Calculated properties

With scalar-relativistic ωB97M-V, we obtain for an isolated neutral Si–Sn atom pair (lowest-lying state found, classical elastic scattering, repulsive part of the interaction, vs. relative kinetic energy) (remark: not checked against measurements) a momentum-transfer cross section (at 100 eV) of 3.87 Å², a momentum-transfer cross section (at 300 eV) of 2.35 Å² and a momentum-transfer cross section (at 1000 eV) of 1.23 Å².
Calculations on an isolated neutral P–K atom pair (lowest-lying state found, classical elastic scattering, repulsive part of the interaction, vs. relative kinetic energy) with scalar-relativistic r2SCAN (remark: not checked against measurements) yield a momentum-transfer cross section (at 100 eV) of 3.38 Å², a momentum-transfer cross section (at 300 eV) of 1.91 Å², a momentum-transfer cross section (at 1000 eV) of 0.814 Å² and a momentum-transfer cross section (at 3000 eV) of 0.351 Å².